With r2SCAN, we obtain for the (100) surface of D022 NbAl3 (space group I4/mmm) (7.6 Å film) a computed band gap of 0.00 eV. Experiment gives bulk NbAl3 (phase not stated) a band gap of 0 eV (metallic, no gap).
With r2SCAN, we obtain for the (110) face of Ta₂WCu intermetallic (space group P4/mmm) (11.5 Å film) (remark: doubtful) a DOS within ~0.2 eV of E_F of 0.757 states/eV per atom.
Calculations on a neutral Sn vacancy defect (VSn) (3-fold site) in Ca₃Pd₂Sn₃ intermetallic (space group P1̄) (32-atom cell, from the pure elements) with r2SCAN yield an energy of formation of 2.21 eV.
Calculations on the (100) face of lead tin telluride (PbSn₂Te₃) (space group Immm) (11.2 Å film) with HSEsol+SOC (remark: doubtful: it includes the strain energy of another functional's geometry) yield a surface formation energy of 0.40 J m-2.
Calculations on CdHg2Se2Te (space group Cmc21) with vdW-DF2 (remark: doubtful: it includes the strain energy of another functional's geometry) yield an E_form of -0.09 eV/atom.
With r2SCAN+D3(BJ)-ATM+SOC, we obtain for the (112̄0) face of lithium calcium gallium fluoride (LiCaGaF₆) (space group P312) (5.1 Å film) an EA of 2.59 eV.
With TM, we obtain for a neutral S vacancy defect (VS) (site 6 of 6) in lead cadmium sulfide (PbCdS₂) (space group P1) (24-atom cell, from the pure elements) (remark: doubtful: it includes the strain energy of another functional's geometry) an energy of formation of 2.54 eV.
Calculations on a Sb atom occupying a Zn lattice site (SbZn) in Ba₂ZnBi₂ intermetallic (space group C2/c) (1 in 6) with r2SCAN+D3(BJ) yield a substitution energy of 1.58 eV.
With LDA, we obtain for the (112̄0) face of YScPd₂Ga₂ intermetallic (space group P3̄m1) (8.8 Å film) (remark: doubtful: it includes the strain energy of another functional's geometry) a surface formation energy of 1.73 J m-2.
With r2SCAN, we obtain for a neutral Nb vacancy defect (VNb) (site 3 of 3) in niobium titanium carbide (Nb₂TiC₃) (space group C2/m) (36-atom cell) a DOS within ~0.4 eV of E_F of 0.269 states/eV per atom.
Calculations on the (100) surface of Ti3Al (space group I4/mmm) (3.9 Å film) with HSE06 yield a DOS within ~0.2 eV of E_F of 0.935 states/eV per atom.
With LDA, we obtain for Co₂IrPtAl₁₂ intermetallic (space group Pm) a DOS within ~0.4 eV of E_F of 0.616 states/eV per atom, a near-E_F spin polarization of -19.58 % and a maximum local spin moment of 0.893 Bohr magnetons.
With PBEsol, we obtain for gallium bismuth antimonide (Ga₄BiSb₃) (space group P4̄3m) an average volume per atom of 29.3 A^3/atom.
With optPBE-vdW, we obtain for the (100) surface of Mn4GaAl5 (space group C2/m) (17.7 Å film) a net magnetization of 0.99 μ_B/atom.
With optPBE-vdW, we obtain for WPt₂Cu intermetallic (space group Cmmm) an average volume per atom of 14.9 A^3/atom.
Calculations on a neutral I vacancy (site 2 of 3) in KNa4I5 (space group Immm) (30-atom cell) with r2SCAN yield a total spin magnetic moment of the cell of 1 Bohr magnetons and a maximum local spin moment of 0.031 Bohr magnetons.
Calculations on sodium tantalum nitride (NaTaN₂) (space group I4̄2d) with PBEsol (remark: doubtful) yield a hole effective mass m_h* harmonically averaged over directions of 1.328 m₀.
With HSE06, we obtain for the (010) surface of BaSI (space group C2/m) (12.7 Å film) an ionisation energy of 5.15 eV.
Calculations on a neutral Mo-on-Se antisite defect (Mo_Se) (site 9 of 10) in tantalum molybdenum vanadium selenide (Ta₃MoVSe₁₀) (space group R3m) (45-atom cell, from the pure elements) with r2SCAN+rVV10 yield an energy of formation of 3.98 eV.
With HSE06, we obtain for the (001) face of Ca₄O₃F₂ (space group C2/m) (14.3 Å film) an average nearest-neighbour interatomic distance of 2.299 Å, a geometric slab thickness excluding atomic radii of 12.53 Å and a closest atom–atom distance of 2.252 Å.
Calculations on the (010) face of thorium zirconium titanium oxide (ThZrTiO₆) (space group Cm) (5.8 Å film) with HISS yield a computed band gap of 5.85 eV.
Calculations on a neutral Ca vacancy defect (VCa) (16-fold site) in Ca₃PtZn₈ intermetallic (space group R3̄m) (48-atom cell, from the pure elements) with PBEsol (remark: doubtful) yield an energy of formation of 1.90 eV.
Calculations on Au₂Cu₄MgZn intermetallic (space group C222) with r2SCAN+SOC yield a computed band gap of 0.00 eV.
With LDA, we obtain for a 2D sheet of SnBiSbTe₄ (space group P2/m) (2 layers) an EA of 4.35 eV.
Calculations on a Nb atom occupying a Hf lattice site (NbHf) in hafnium ruthenium germanide (Hf₄Ru₇Ge₆) (space group Im3̄m) (1 in 8) with LDA (remark: doubtful: it includes the strain energy of another functional's geometry) yield a substitution energy of 1.35 eV.
With LDA, we obtain for the (101) face of PtNi₅ intermetallic (space group P4/mmm) (12.5 Å film) (remark: doubtful: it includes the strain energy of another functional's geometry) a surface formation energy of 2.99 J m-2.
Calculations on IGZO (space group Cm) with PBEsol yield a median energy of optical transitions of 8.038 eV.
With HSE06, we obtain for the (100) face of rhodium antimonide (Rh₂Sb) (space group Pnma) (11.4 Å film) (remark: doubtful: it includes the strain energy of another functional's geometry) a surface formation energy of 1.41 J m-2.
Calculations on a sheet of GeO (space group Pmn21) (1 layer) with r2SCAN+rVV10 yield an average nearest-neighbour interatomic distance of 1.933 Å, a thickness between the outermost atoms of 2.311 Å, an a of 2.956 Å and a lattice parameter b of 4.190 Å.
With PET-MAD-S 1.6 (machine-learned potential), we obtain for Hf₅AlPb₂ intermetallic (space group I4/mcm) an average volume per atom of 21.5 A^3/atom.
Calculations on Mg₂Ag₃In intermetallic (space group Cmmm) with r2SCAN yield a computed band gap of 0.00 eV.
With HSE03, we obtain for the (311) surface of L12 FePd3 (space group Pm-3m) (6.9 Å film) (remark: doubtful: the cells may be in different spin or electronic states, so their differences needn't come from the stated change) a work function Φ of 4.59 eV.